At the revPBE0 level, MgBeGe2P3Sb [P1] (remark: doubtful: it includes the strain energy of another functional's geometry) shows an energy of mixing from Be2Ge2P3Sb and Mg2Ge2P3Sb in the C2 structure of 42.04 meV/atom.